{"formula": "MoGeSi", "sg": "I4mm", "case": "-0.75% biaxial strain in the (001) plane", "xc": "PET-OMat-S (machine-learned potential)", "V/N [Å3/atom]": 14.3}
{"formula": "MoPd₂NiGe₂", "sg": "No. 115", "case": "ε_biax = -0.8% in the (100) plane", "xc": "DFT-PBEsol", "remark": "doubtful: the cells may differ in a second way, such as a distortion that only some of them made, so their differences needn't come from the stated change", "electronic density of states near the Fermi level (within about 0.2 eV) [states/eV per atom]": 0.949, "total energy per atom referenced to zero strain [meV/atom]": -0.070}
{"formula": "InBNP", "sg": "P3m1", "xc": "DFT (LDA)", "remark": "doubtful: it includes the strain energy of another functional's geometry", "heat of formation [eV/atom]": 0.11}
{"formula": "beta-NaFeO2-type magnesium silicon nitride", "case": "ε_biax = -1% in the (010) plane", "xc": "DFT (r2SCAN)", "mh* (harmonic average over directions) [m_0]": 1.395, "total energy per atom referenced to zero strain [meV/atom]": 1.959, "avg. in-plane stress (+ = tension) [GPa]": -2.941}
{"formula": "TaNbO₅", "sg": "No. 11", "case": "uniaxially strained by +2.4% along [010], zero transverse strain", "xc": "PBE0@PBE", "calculated E_gap [eV]": 4.22}
{"formula": "AlTaSe₂Te₂", "case": "2D slab, +1.5% uniaxial strain along the shortest lattice vector", "xc": "SevenNet-l3i5 (machine-learned potential)", "remark": "doubtful: it relaxed to a cell whose proportions differ from the given one's by over 8%", "total energy per atom referenced to zero strain [meV/atom]": 0.905, "uniaxial stress as force per unit width (positive for tension) [N/m]": 0.471}
{"formula": "YSc₃AlInAs₆", "sg": "No. 25", "xc": "SevenNet-l3i5 (machine-learned potential)", "frequency of the lowest Γ-point optical mode (negative values denote imaginary frequencies) [cm-1]": 30.93}
{"formula": "ordered AlTe₀.₅Se₀.₅", "sg": "No. 160", "xc": "PBE+D3", "heat of formation [eV/atom]": -0.53}
{"formula": "GeSb₂Se₂Te₂", "sg": "No. 119", "case": "P = 4 GPa", "xc": "DFT (r2SCAN)", "cell parameter a [Å]": 5.808, "c lattice constant [Å]": 11.03, "ρ_calc [g/cm^3]": 6.512, "average nearest-neighbor distance ⟨dNN⟩ [Å]": 2.811, "minimum first-shell distance around Se [Å]": 2.711, "maximum distance from Se to its first-shell neighbors [Å]": 2.904}
{"formula": "TlAlPAs", "sg": "No. 25", "xc": "DFT (LDA)", "frequency of the lowest Γ-point optical mode (negative values denote imaginary frequencies) [cm-1]": 59.63}
{"formula": "Ti₂Au", "sg": "No. 139", "case": "P = 1.5 GPa", "xc": "DFT-PBE", "remark": "doubtful", "electronic density of states near the Fermi level (within about 0.2 eV) [states/eV per atom]": 0.532}
{"formula": "Nb₂CoAlS₂", "sg": "No. 6", "xc": "DFT-PBE", "cell parameter a [Å]": 5.028, "cell length b [Å]": 3.348, "c lattice constant [Å]": 5.920, "ρ_calc [g/cm^3]": 6.057, "average nearest-neighbor distance ⟨dNN⟩ [Å]": 2.349, "cell angle beta (conventional cell) [°]": 112.5}
{"formula": "Co4NiSi10", "sg": "R-3m", "case": "+1.6% biaxial strain in the (10-10) plane", "xc": "DFT-PBEsol", "electronic density of states near the Fermi level (within about 0.4 eV) [states/eV per atom]": 0.279}
{"formula": "BaCaHfZrO₆", "sg": "No. 82", "case": "ε_biax = -1% in the (100) plane", "xc": "DFT-PBEsol", "total energy per atom referenced to zero strain [meV/atom]": 3.167, "avg. in-plane stress (+ = tension) [GPa]": -3.540}
{"formula": "LiCa₂ReO₆", "sg": "No. 225", "xc": "HSE06@PBE", "calculated minimum direct energy gap [eV]": 3.371}
{"formula": "Pt₃SSe₅", "case": "2D slab", "xc": "RPBE", "remark": "doubtful", "E_vac − E_VBM [eV]": 5.82}